Simulation summary

Task: estimate the PBE0-D3(BJ)/SMD//B3LYP-D4 result for H3O⁺-mediated Si–C bond hydrolysis in SiF3–CH3 (low-k SiCOH cluster model) in aqueous solution (extra explicit waters: 3, etchant: 1 M, mechanism: associative) (remark: this method missed its lab check; in ωB97M-V/SMD it lies below a neighboring minimum, so is no barrier from that side; probably too high, as the hydronium must stay beside the bond).
Answer: G_rel of the 3rd TS (Si-O bond-breaking step, T = 25 °C, zero at isolated reactants) 103.3 kJ mol⁻¹

Task: estimate the r²SCAN+rVV10 result for HfCl4/InAs(110), clean surface (molecular adsorption, coverage 0.64 nm⁻²).
Answer: substrate deformation energy E_def,sub 0.40 eV, adsorbate contribution to the deformation energy 1.79 eV, interaction energy between the deformed adsorbate and the deformed surface -3.44 eV, nonlocal correlation contribution to the adsorption energy (dispersion) -0.44 eV, ZPE change on adsorption 0.01 eV and largest harmonic wavenumber of the adsorbed species 375 cm-1

Task: estimate the rev-vdW-DF2//r²SCAN+rVV10 result for hexafluorobutadiene adsorbed on α-cristobalite SiO2(101) with 4.9 Si-CH3 per nm² (coverage 0.61 per nm², intact) (remark: not checked against measurements; at best metastable, as a reacted form is lower in r2SCAN+rVV10).
Answer: binding energy to the surface (negative if bound) -0.26 eV

Q: What does HSE06 give for wurtzite GaN with substitutional Ca on 12.5% of cations, charge-compensated by N vacancies on 4.17% of the N sublattice (fully relaxed, single Ga42Ca6N46 SQS) (remark: the same calculation in r2SCAN+rVV10 missed its lab check)?
A: The εxx^∞ (x ⊥ c) is 5.42 and the electronic dielectric constant along [0001] is 5.53.

Q: What does PBEsol ΔSCF on HSE06 geometries give for an O atom (bonded to 2 Si at 1.61 Å with an angle of 134°; 2.7 Å into the amorphous SiO2 from the interface) in a stack of SiO2-covered Si(001) strained by 1.5% in biaxial compression (remark: atoms' shifts narrowly missed their lab check; one small model of the interface)?
A: The O 1s binding energy shift relative to the average inside the amorphous SiO2 is -0.06 eV, the initial-state O 1s core-level shift with respect to the average line position inside the a-SiO2 is 0.19 eV and the final-state contribution to the O 1s core-level shift relative to the mean line inside the amorphous SiO2 is -0.25 eV.

Task: estimate the r²SCAN on r²SCAN+rVV10 geometries result for a surface Ru atom (bonded to 6 Al and 4 Ru, and to S of the adsorbate; 0.1 Å above the adsorbate-free surface's top heavy atom; one of 2 alike) beside intact adsorbed SO2 on clean RuAl(110) surface (adsorbed at an areal density of 1.00/nm²).
Answer: Bader effective charge of ruthenium in the ground state -1.36 e and Bader charge on core-ionised Ru, counting the hole's positive charge -1.31 e

Task: estimate the rev-vdW-DF2 on r²SCAN+rVV10 geometries result for the reaction Si-H + HF → Si-F + H2 of one molecule with one Si-H bond in a-SiCN:H (21 at.% H, Si46N32C26H28) (lowest value found among bonds of this type) (remark: the same calculation in r2SCAN+rVV10 missed its lab check on reaction energies; the glass is a bond-switching model; this glass's gap and easiest reactions may be those of defects).
Answer: reaction energy ΔE (from the isolated molecule and bare glass, byproduct released as gas, negative if favorable) -1.50 eV

Q: What does PBEsol ΔSCF on r²SCAN+rVV10 geometries give for a Cl atom (bonded to 3 Rh of the surface) of reacted SiMe2Cl2 (split into C2H6ClSi (on Rh) and Cl (on Rh)) on bare Rh(111) slab (adsorbed at an areal density of 1.01/nm²) (remark: not checked against measurements; other products may be lower)?
A: The core-level Cl 2p3/2 binding-energy shift (relative to Cl bonded to Si in gaseous SiMe2Cl2, after adding the adsorbate-free surface's work function) is -1.75 eV.

Task: estimate the transition-state theory on rev-vdW-DF2//r²SCAN+rVV10 result for the reaction Mo(cht)(CO)3 → Mo(cht)(CO)2* + CO* (Mo(cht)(CO)3 = tricarbonyl(cycloheptatriene)molybdenum) at a full inhibitor layer of bis(dimethylamino)dimethylsilane (bound by SiMe2(NMe2)2 → SiC4H12N* + C2H6N*; 1.3 per nm²) on W(110) (clean surface) (1.48 nm² slab cell, gas phase at 10 Pa) (remark: not checked against measurements; a spectator ligand has slipped on or left its metal; from a constrained structure, not a true saddle; the inhibitors move aside, over an unknown barrier; the rate leaves out the wait in a deeper state, so may be far too fast; the top may be a constrained point on the way into the layer; with estimated vibrations).
Answer: log10(net TOF / s⁻¹) at 150 °C, without competing reactions -19.2, log10(net TOF / s⁻¹) at 250 °C, without competing reactions -16.5 and log10(net TOF / s⁻¹) at 350 °C, without competing reactions -14.6

Q: What does PW6B95-D3(BJ)//ωB97X-D3(BJ) give for the gas-phase reaction Hf(CH3O)(MeCp)2(CH3) + Si(NH2)4 → Hf(NHSi(NH2)3)(CH3O)(MeCp)(CH3) + MeCpH (second reactant: a molecular model of an amino group; surface modeled: silicon nitride; MeCpH: 1-methylcyclopentadiene) (remark: not checked against measurements; the new group bends back onto the metal, which a surface may not allow)?
A: The heat of reaction ΔH at 298 K is 39.8 kJ mol⁻¹.

Task: estimate the rev-vdW-DF2 result for BH2F adsorbed on the Mo(321) surface.
Answer: ZPE change on adsorption 0 eV, net adsorbate charge (Bader partitioning of the electron density) -0.77 e, work-function difference between the surface with and without the adsorbate, one adsorbate per 1.11 nm² 0.06 eV and highest-frequency harmonic mode of the adsorbate 1657 cm-1

Q: What does RPBE give for the fcc Au grain boundary (Σ13, symmetric tilt, rotation axis [001], GB plane (320)) (remark: not checked against measurements)?
A: The work of separation is 1.11 J m-2.

Q: What does PW6B95-D3(BJ)//ωB97X-D3(BJ) give for the gas-phase reaction Al(CH3)3 + Si(OH)(NH2)3 → Al(OSi(NH2)3)(CH3)2 + CH4 (second reactant: a molecular model of a silanol on nitride; surface modeled: silicon nitride) (remark: not checked against measurements)?
A: The H(TS) − H(separated reactants) at 298 K on the singlet (S = 0) surface is -33.2 kJ mol⁻¹.

Task: estimate the HSE06 (partly with r²SCAN force constants) + T-matrix and Boltzmann transport result for interstitial hydrogen in ZnInGaO4 in R3m, rhombohedral (ordered host, defect charge +1, defect density 1E20/cm³, carrier scattering of phonons omitted, direction-averaged) (remark: the same calculation in r2SCAN missed its lab check on dopants that give free carriers; the defect's scattering is probably a little low; the real, disordered material conducts heat much less well; probably a little high, from the phonon mesh; rough, as an atom is too loosely held to be harmonic).
Answer: relative lowering of the 300 K lattice thermal conductivity 24 % and defect-induced thermal resistivity at 300 K 13 m K/kW

Task: estimate the r2SCAN result for an O atom (bonded to 2 In and 1 Ga; 3.03 Å from the defect) at an O vacancy (charge 0; the missing O was bonded to 4 In; nearest metals In at 1.7 Å, In at 2.1 Å, In at 2.2 Å, In at 2.4 Å and Ga at 3.4 Å) in amorphous mixed oxide of indium, gallium and zinc in the atomic proportions 3:1:2 (remark: not checked against measurements; a learned potential made the glass; includes a lasting rearrangement of the glass; with the core hole its sign may differ).
Answer: initial-state O 1s binding energy relative to the average for oxygen in the defect-free film 0.09 eV and O 1s binding energy shift without final-state effects, relative to the same atom in the absence of the defect 0.01 eV

Q: What does PBEsol + Boltzmann transport give for fcc Al(111) with one adsorbed S atom per cell (111 Å² surface cell) (remark: the same calculation in r2SCAN missed its lab check)?
A: The diffusivity of surface scattering, 1 - p (0 if perfectly specular) is 0.615, the surface-scattering contribution to the resistivity–thickness product per surface, thick-film limit is 5.49 μΩ cm nm, the diffuse scattering cross-section per defect, σ_diff is 13.9 Å² and the Δ(ρt)/nd with nd in nm⁻² (clean surface as reference) is 1.24 μΩ cm nm.

Q: What does harmonic transition-state theory on RPBE//rev-vdW-DF2 give for the reaction Al(CH3)2BrCl* → Al(CH3)2Br* + Cl* on Al/Sc-terminated Al3Sc(111)?
A: The log10 of the forward rate coefficient in s⁻¹ at 200 °C is 9.6, the log10 of the forward rate coefficient in s⁻¹ at 300 °C is 10.0, the log10 of the forward rate coefficient in s⁻¹ at 400 °C is 10.4 and the log10 of the reverse rate constant in s⁻¹ at 300 °C, per site at unit coverages is 8.5.

Q: What does HSE06-D3(BJ)//r²SCAN+rVV10 give for the reaction Al* + F* + HI(g) → AlI* + HF(g) at a top Al atom (originally bonded to 3 F and 3 O) on F-terminated α-Al2O3(0001) (10.2 F/nm²) (after surface restructuring, in a cell of 1.37 nm²) (remark: not checked against measurements; the starting site has a lower form; the surface has many rebuilt forms, and lower ones may exist)?
A: The ΔE_uptake of the ligand is 0.00 eV.

Q: What does r2SCAN give for ZrOs2 in P63/mmc (r2SCAN structure)?
A: The ⟨vF⟩ is 2.95 ×10⁵ m/s.

Q: What does r²SCAN+rVV10 give for a free-standing (011) slab of monoclinic (P21/c) ZrO2 with 8 cation layers (added O coverage of 3 per 38 Å² on each face, bound as peroxide) (remark: not checked against measurements)?
A: The surface excess stress parallel to the cell edge of length 5.13 Å (positive values indicate tension) is -1.67 N/m, the in-plane surface stress normal to the 5.13 Å lattice vector (positive = tensile) is 1.52 N/m and the absolute value of the shear surface stress τxy with x parallel to the 5.13 Å lattice vector is 0.31 N/m.

Task: estimate the rev-vdW-DF2 result for (CH3)3CN/ε-TaN(10-11) (N-terminated surface).
Answer: net adsorbate charge (Bader partitioning of the electron density) -1.02 e, work-function difference between the surface with and without the adsorbate, one adsorbate per 1.12 nm² -0.48 eV and highest-frequency harmonic mode of the adsorbate 3023 cm-1

Q: What does PBEsol give for Al0.75Sc0.25N:La (2.08 cat%), layered hexagonal structure with the layers fixed flat (fully relaxed, single Al35Sc12LaN48 SQS) (remark: not checked against measurements)?
A: The E − Ewz is 100.6 meV per formula unit.

Task: estimate the r²SCAN + a Boltzmann size-effect model result for L12 Al3Zr (single-crystalline, (001) top surface, in-plane current with I ⟂ [100], specularity parameter p = 0 at all surfaces) (remark: not checked against measurements; its bulk resistivity comes from a calculation that missed its lab check).
Answer: square-wire resistivity at 295 K and 5 nm linewidth 29.1 μΩ cm, square-wire resistivity at 295 K and 10 nm linewidth 19.4 μΩ cm and square-wire resistivity at 295 K and 20 nm linewidth 14.4 μΩ cm

Task: estimate the r²SCAN-D4/SMD//B3LYP-D4 result for the aqueous cleavage of the Si-N bond of Si(NHSiH3)2F-NHSiH3 (a cluster model of silicon nitride) by HF with H3PO4 (3 further explicit waters, etchant at 1 mol/L, its parts already together, associative path) (remark: this method missed its lab check; the change with temperature is unreliable; ωB97M-V's Si-N barriers are far below those from measured etch rates).
Answer: decadic logarithm of the Eyring–Polanyi rate per bond in s⁻¹ at 80 °C with the pre-formed etchant complex at 1 mol dm⁻³ 2.3 and decadic logarithm of the Eyring–Polanyi rate per bond in s⁻¹ at 160 °C with the pre-formed etchant complex at 1 mol dm⁻³ 4.5

Task: estimate the r2SCAN result for an O atom (bonded to 3 Zn; 2.51 Å from the defect) at an O vacancy (charge +2; the missing O was bonded to 1 Ga and 3 Zn; nearest metals Ga at 2.1 Å, Zn at 2.2 Å, Zn at 2.4 Å, Zn at 3.1 Å and Zn at 3.1 Å) in amorphous gallium-zinc oxide (1:2 Ga:Zn) (remark: not checked against measurements; a learned potential made the glass; without the cell's charged background, about 0.2 eV higher per unit of positive charge; with the core hole its sign may differ).
Answer: initial-state O 1s binding energy relative to the average for oxygen in the defect-free film 0.04 eV and O 1s binding energy shift without final-state effects, relative to the same atom in the absence of the defect 0.57 eV

Task: estimate the PBEsol result for Cr3Si-type Nb3Rh (r2SCAN-relaxed structure).
Answer: ρ₀λ product (constant mean free path approximation) 13.8 ×10⁻¹⁶ Ω m²

Task: estimate the HSE06 (partly with r²SCAN force constants) + T-matrix result for interstitial fluorine in zincblende GaP (q = -1) (remark: not checked against measurements; the defect's scattering is probably a little low; a weak resonance can come from the cell's size).
Answer: frequency of resonant phonon scattering 2.3 THz

Q: What does r²SCAN+rVV10 on rev-vdW-DF2 geometries give for an ordered monolayer of the phosphonic acid C6H7O3P (R-PO(OH)2 → RPO3H* + ½ H2, R = phenyl) on pristine TiN(100) (4.48 molecules/nm², 2 per cell) (remark: this kind of calculation missed its lab check; such changes were mostly too negative)?
A: The work function shift ΔΦ on coating is 0.21 eV.

Q: What does r²SCAN+rVV10 give for a single Mo adatom on one-layer MoSe2 (remark: functionals disagree on its spin)?
A: The dTS(ad–Se), shortest, lowest-barrier hop is 2.76 angstrom, the height above the topmost atom of the clean surface at the saddle point of the lowest-barrier hop is 2.21 angstrom, the Bader charge at the transition state for the most favourable hop is 0.39 e and the absolute value of the Hirshfeld-projected spin moment on the adatom, easiest-hop TS is 5.02 μ_B.

Task: estimate the HSE06-D3(BJ)//r²SCAN+rVV10 result for the reaction O-H* + MoCl5 → O-MoCl4* + HCl at a full inhibitor layer of (dimethylamino)trimethylsilane (bound by SiMe3(NMe2) + H* → SiC3H9* + C2H7N; 2.7 per nm²), less one molecule per cell, on amorphous WO3 with 4.1 OH per nm² (a model of tungsten's native oxide) (1.46 nm² cell) (remark: not checked against measurements; from a constrained structure, not a true saddle; its electronic state is in doubt; may be too low, as electrons probably enter the slab's coarsely sampled conduction band; one patch of a glass that a learned potential made).
Answer: TS energy relative to separated reactants 0.63 eV, activation barrier from the adsorbed state 1.63 eV and change in transition-state energy on inhibition, inhibited minus uninhibited, most favourable site on each surface 0.88 eV

Task: estimate the LAK on r²SCAN geometries result for a hydroxyl's O at interstitial H (charge -1; with two electrons trapped on metals) in amorphous In-Ga-Zn oxide (In:Ga:Zn = 1:1:2) (remark: such values missed their lab check; a learned potential made the glass; some sites may ionize in a larger cell; some sites aren't minima in HSE06; most sites include a lasting rearrangement of the glass; most sites are probably less stable than at charge +1).
Answer: mean absolute nuclear quadrupole coupling constant C_Q of oxygen-17 across 21 sites 5.82 MHz, ¹⁷O C_Q magnitude (min of 21 sites) 3.16 MHz, maximum absolute nuclear quadrupole coupling constant C_Q of oxygen-17 among 21 sites 7.25 MHz, 1σ spread in the magnitude of C_Q(¹⁷O) across 21 sites 1.06 MHz, size of the quadrupole coupling C_Q of ¹⁷O (mean over the 4 sites where it's bonded to 1 In, 1 Ga and 1 Zn) 5.29 MHz and site-averaged magnitude of C_Q for ¹⁷O coordinated to 1 In and 2 Zn (9 sites) 5.88 MHz

Q: What does r²SCAN+rVV10//rev-vdW-DF2 give for SiI3OC(CH3)(CHC(CH3)(O)) adsorbed on Ru/Si-terminated CsCl-type RuSi(110) (remark: the same calculation in rev-vdW-DF2 missed its lab check on binding energies; a lower, chelated state may have been missed)?
A: The harmonic Gibbs free energy of adsorption at 10 Pa and 200 °C is -0.16 eV, the harmonic Gibbs free energy of adsorption at 10 Pa and 300 °C is 0.18 eV and the harmonic Gibbs free energy of adsorption at 10 Pa and 400 °C is 0.51 eV.